Simulation summary

- Sn-substituted anatase TiO2 (6 Sn on Ti sites per 8 formula units), C2/m, one SQS, σij = 0, ideal anatase frame with a ≤ b: r²SCAN+rVV10 (remark: not checked against measurements) cell length a 3.919 Å, lattice parameter b 3.935 Å, c 10.133 Å, V/Z 39.07 Å³, largest deviation of α, β or γ from 90° 0.2 °
- wurtzite GaN with Lu on 25% of the cation sites, stress-free, one quasi-random Ga36Lu12N48 cell: PBEsol (remark: not checked against measurements) a-axis lattice parameter 3.314 Å, lattice parameter c 5.249 Å